Within an estimate of Ce³⁺'s light (r2SCAN+U ΔSCF and a learned potential's force constants, scaled to measurement), Ba2Ca3N6Si2 (space group P-1, triclinic) is found to have an estimated energy of Ce³⁺'s 5d-4f emission of 1.34 eV.